Crystal; Space group; Case; Theory; Remark; Result
HfAg; P4/nmm; (001) surface, 19.6 Å film; PBEsol; -; D(E) averaged from about 0.2 eV below to about 0.2 eV above EF 0.794 states/eV per atom
hexagonal vanadium digermanide(112̄0) slab; P6₂22, #180; 4.0 Å thin film; HSE06; -; D(E) averaged from about 0.2 eV below to about 0.2 eV above EF 0.462 states/eV per atom
orthorhombic Ti₃Ru; Cmcm, #63; -; PBEsol; -; "D(E) averaged from about 0.2 eV below to about 0.2 eV above EF 1.015 states/eV per atom; GH 59.27 GPa; E_Hill 158.3 GPa; Hill-averaged Poisson ratio 0.336; longitudinal sound velocity vl (polycrystalline) 5.976 km s⁻¹; polycrystalline shear wave velocity 2.974 km s⁻¹"
tetragonal Ta₅Nb₂; I4/mmm, #139; -; PBEsol; -; "D(E) averaged from about 0.2 eV below to about 0.2 eV above EF 1.340 states/eV per atom; GH 55.82 GPa; E_Hill 153.3 GPa; C11 282.9 GPa; C12 160.6 GPa; C13 160.1 GPa"
Ga3NAsSb; Imm2; -; MS-PBEl; -; D(E) averaged from about 0.2 eV below to about 0.2 eV above EF 0.180 states/eV per atom
orthorhombic ruthenium diboride; -; -; WC; -; D(E) averaged from about 0.2 eV below to about 0.2 eV above EF 0.214 states/eV per atom
monoclinic Hf₃Zr₂N₄(110) slab; C2/m, #12; 6.0 Å thin film; r2SCAN; -; D(E) averaged from about 0.2 eV below to about 0.2 eV above EF 0.495 states/eV per atom
tetragonal AgZn₄(110) slab; I4/m, #87; 13.0 Å thin film; SCAN+rVV10; -; D(E) averaged from about 0.2 eV below to about 0.2 eV above EF 0.305 states/eV per atom
cubic Ca₆Mg₂N(111) slab; Fm3̄m, #225; 11.8 Å thin film; PBEsol; -; D(E) averaged from about 0.2 eV below to about 0.2 eV above EF 0.939 states/eV per atom
tetragonal BaWFeP₂(100) slab; I4̄m2, #119; 5.8 Å thin film; PBEsol+SOC; -; "D(E) averaged from about 0.2 eV below to about 0.2 eV above EF 0.694 states/eV per atom; largest local magnetic moment (spin contribution) 2.130 Bohr magnetons; maximum on-site orbital magnetic moment (absolute value) 0.061 Bohr magnetons"
tetragonal Hf₂NbCN₂(110) slab; I4mm, #107; 11.2 Å thin film; r²SCAN+SOC; -; D(E) averaged from about 0.2 eV below to about 0.2 eV above EF 0.293 states/eV per atom
cubic CoPtSi(110) slab; F4̄3m, #216; 9.6 Å thin film; r2SCAN; -; D(E) averaged from about 0.2 eV below to about 0.2 eV above EF 0.610 states/eV per atom
trigonal Zr₂TaSiC₄(112̄0) slab; P3m1, #156; 8.5 Å thin film; HSE06; -; D(E) averaged from about 0.2 eV below to about 0.2 eV above EF 0.219 states/eV per atom
rhombohedral Y₄Ag₂InGa; R3̄m, #166; -; BEEF-vdW; -; D(E) averaged from about 0.2 eV below to about 0.2 eV above EF 0.877 states/eV per atom
orthorhombic LaFe₂PN(100) slab; Cmcm, #63; 3.7 Å thin film; PBEsol; -; D(E) averaged from about 0.2 eV below to about 0.2 eV above EF 0.804 states/eV per atom
monoclinic Rh₃Sn₄(100) slab; C2/m, #12; 6.3 Å thin film; HSE06; -; D(E) averaged from about 0.2 eV below to about 0.2 eV above EF 0.421 states/eV per atom
tetragonal PuCu₂Si₂; I4/mmm, #139; -; PBEsol; not the ground state; "D(E) averaged from about 0.2 eV below to about 0.2 eV above EF 1.629 states/eV per atom; spin polarization near the Fermi level 83.50 %; largest local magnetic moment (spin contribution) 4.749 Bohr magnetons"
rhombohedral Mg₄AuZn₃(101̄0) slab; R3̄m, #166; 4.0 Å thin film; HSE06; doubtful; D(E) averaged from about 0.2 eV below to about 0.2 eV above EF 0.353 states/eV per atom
Sc2RuIr; -; (110) film, about 9 Å thick, with Pt for the outermost Ir; BEEF-vdW; -; D(E) averaged from about 0.2 eV below to about 0.2 eV above EF 0.676 states/eV per atom
orthorhombic Sc₂InN; Cmcm, #63; -; PBEsol; -; "D(E) averaged from about 0.2 eV below to about 0.2 eV above EF 0.669 states/eV per atom; GH 74.32 GPa; E_Hill 181.2 GPa; Hill-averaged Poisson ratio 0.219; longitudinal sound velocity vl (polycrystalline) 6.110 km s⁻¹; polycrystalline shear wave velocity 3.665 km s⁻¹"
YCo2Ge2; I4/mmm; (100) surface, 3.9 Å film; PBEsol; -; D(E) averaged from about 0.2 eV below to about 0.2 eV above EF 0.975 states/eV per atom
tetragonal FeCu₂Al₄(101) slab; I4/mmm, #139; 11.5 Å thin film; LDA; -; D(E) averaged from about 0.2 eV below to about 0.2 eV above EF 0.452 states/eV per atom
hexagonal Mg₃RuRh₂Sn₃; P6̄2m, #189; -; r2SCAN; doubtful; D(E) averaged from about 0.2 eV below to about 0.2 eV above EF 0.391 states/eV per atom
ScTiCo2; -; (110) film, about 8 Å thick, with Y for the outermost Sc; r2SCAN; doubtful; "D(E) averaged from about 0.2 eV below to about 0.2 eV above EF 0.599 states/eV per atom; spin polarization near the Fermi level -11.81 %; largest local magnetic moment (spin contribution) 1.062 Bohr magnetons"
tetragonal BaPt₄B₄; I4/m, #87; -; r2SCAN; -; D(E) averaged from about 0.2 eV below to about 0.2 eV above EF 0.190 states/eV per atom
CoAgCu2; R3m; (11-20) surface, 5.2 Å film; r2SCAN; -; "D(E) averaged from about 0.2 eV below to about 0.2 eV above EF 0.431 states/eV per atom; spin polarization near the Fermi level -23.75 %; largest local magnetic moment (spin contribution) 2.091 Bohr magnetons"
tetragonal CaRuRhC₂(100) slab; I4̄m2, #119; 7.4 Å thin film; rev-vdW-DF2; -; D(E) averaged from about 0.2 eV below to about 0.2 eV above EF 0.331 states/eV per atom
stannite CFTS(100) slab; -; 10.8 Å thin film; LDA; not the ground state; "D(E) averaged from about 0.2 eV below to about 0.2 eV above EF 0.557 states/eV per atom; spin polarization near the Fermi level -10.55 %; largest local magnetic moment (spin contribution) 2.755 Bohr magnetons"
tetragonal ScV₂; I4/mmm, #139; -; OFR2; -; "D(E) averaged from about 0.2 eV below to about 0.2 eV above EF 0.906 states/eV per atom; mean Fermi speed 2.845 10⁵ m/s"
tetragonal Co₄Cu(100) slab; I4/m, #87; 8.2 Å thin film; HSE06; doubtful: the cells may be in different spin or electronic states, so their differences needn't come from the stated change; "D(E) averaged from about 0.2 eV below to about 0.2 eV above EF 0.258 states/eV per atom; spin polarization near the Fermi level 12.86 %; largest local magnetic moment (spin contribution) 2.345 Bohr magnetons"
tetragonal YbCu₂Si₂(100) slab; I4/mmm, #139; 7.8 Å thin film; PBEsol; -; D(E) averaged from about 0.2 eV below to about 0.2 eV above EF 1.193 states/eV per atom
Ir5Rh4; I4/mmm; -; PBEsol; -; "D(E) averaged from about 0.2 eV below to about 0.2 eV above EF 0.985 states/eV per atom; GH 212.1 GPa; E_Hill 528.8 GPa; C11 656.1 GPa; C12 151.0 GPa; C13 237.4 GPa"